## CaIrFeGe2 (space group I-4m2), (100) surface, 4.1 Å film
HSE06 hybrid DFT results
electronic density of states near the Fermi level (within about 0.2 eV): 0.300 states/eV per atom
spin polarization near EF: 19.19 %
maximum atom-resolved spin moment: 3.006 μB

## W3Te4 (space group R-3, No. 148)
PET-OMat-S (machine-learned potential) results
E_f: -0.06 eV atom⁻¹

## Ti2Nb2Ge7Si (space group C2, No. 5), neutral germanium on the niobium site (GeNb) (next to 9 Ge and 1 Si), 24-atom cell, from the pure elements
DFT-LDA results
remark: doubtful: it includes the strain energy of another functional's geometry
defect formation energy: 3.37 eV

## (001)-oriented In3Te surface (space group Pnma, No. 62), 9.7 Å film
GGA-PBEsol results
remark: doubtful
electronic density of states near the Fermi level (within about 0.2 eV): 0.399 states/eV per atom

## In2Si2O7 (space group C2/m), Au substituting for In, 1 in 6
r2SCAN+rVV10 results
calculated highest occupied to lowest unoccupied eigenvalue gap: 1.335 eV

## CaMgS2O8 (space group P-3m1, No. 164), substitutional gold on the magnesium site (AuMg), 1 in 6
GGA-PBEsol results
total spin magnetic moment of the cell: 1 μB
maximum atom-resolved spin moment: 0.527 μB

## Rh2Pd13 (space group P-1, No. 2), substitutional gold on the rhodium site (AuRh), 1 in 4
HSE06 hybrid DFT results
electronic density of states near the Fermi level (within about 0.4 eV): 0.637 states/eV per atom
spin polarization near EF: -70.23 %

## HfGeSi2O8 (space group Immm), neutral Si vacancy, 48-atom cell
r2SCAN+rVV10 results
remark: doubtful: the moment doesn't fit the electron count, so bands are partly filled on this k-mesh
total spin magnetic moment of the cell: 2.912 μB
maximum atom-resolved spin moment: 0.596 μB